DFT results

[r²SCAN] titanium (Ti) in #194, Ru interstitial migration: μ(Ru) at the transition state = 0 μ_B, V_rel (saddle point) = 15.3 Å³, minimum Ru-Ti distance at the transition state = 2.34 Å